Calculated properties

At the r2SCAN+rVV10 level, the reaction MoOCl4 → MoOCl3* + Cl* on m-ZrO2(-111) hydroxylated with 4.5 bridging OH nm⁻² (1.33 nm² cell) shows a QTAIM charge of the reacting Zr atom at the transition state of 2.67 e, a QTAIM charge of the reacting O atom at the transition state of -1.22 e, a QTAIM charge of the reacting Mo atom at the transition state of 2.49 e and a QTAIM charge of the reacting Cl atom at the transition state of -0.71 e. At the r2SCAN+rVV10 level, the ligand transfer F* + SiCl4 → Cl* + SiFCl3, which hands Cl to a top Zr atom (originally bonded to 6 F) on β-ZrF4(-111) (1.80 nm² cell) shows a Bader atomic charge of the reacting zirconium atom in the transition-state structure of 2.85 e, a Bader atomic charge of the reacting fluorine atom in the transition-state structure of -0.84 e, a Bader atomic charge of the reacting silicon atom in the transition-state structure of 3.04 e and a Bader atomic charge of the reacting chlorine atom in the transition-state structure of -0.64 e.